Calculated properties

r2SCAN+rVV10 with HSE06 band edges run on chalcopyrite In0.5Al0.5As, antisite As on the Al sublattice (AsAl) finished: emission width at 300 K (hole capture at charge 0) = 0.20 eV
r2SCAN with HSE06 band edges run on ilmenite-type LiNbO3 (space group R-3), antisite Li on the Nb sublattice (LiNb) (remark: further charges may be stable) finished: transition level above valence band (+4/+3) = 0.55 eV, transition level below conduction band (+4/+3) = 4.95 eV, transition level above valence band (+3/+2) = 1.11 eV, transition level below conduction band (+3/+2) = 4.39 eV, transition level above valence band (+2/+1) = 1.37 eV, transition level below conduction band (+2/+1) = 4.13 eV